Calculated properties

| formula | symmetry | case | functional | remark | NQCC of ¹¹⁵In [MHz] | electric field gradient asymmetry parameter | Voronoi atomic spin population ρ [electrons] | s contribution to the site's PAW-sphere spin magnetisation [electrons] | p-projected spin magnetization within the atom's PAW sphere [electrons] | d-orbital spin population in the atom's PAW sphere [electrons] |
|---|---|---|---|---|---|---|---|---|---|---|
| cubic indium sesquioxide | - | F_{O}-Mg_{In} complex, charge +1, spin 1/2, on the In site with 6 O at a mean 2.18 Å, about C1 symmetry, nucleus: In with 6 O at 2.12 to 2.29 Å, 2.29 Å from the atom with the most spin | hybrid DFT (HSE06) | - | 179 | 0.52 | -0.006 | -0.002 | -0.005 | -0.001 |
| IGZO (InGaZnO4) | P2/m | Li_{Zn}-N_{O} complex, Ga and Zn ordered in rows, charge +1, spin 1/2, on the O site with 2 Ga and 2 Zn at a mean 2.03 Å, about C1 symmetry, nucleus: In with 6 O at 2.09 to 2.28 Å, 3.02 Å from the atom with the most spin | hybrid DFT (HSE06) | this charge is never the stable one | 127 | 0.68 | 0.000 | -0.001 | -0.001 | 0.001 |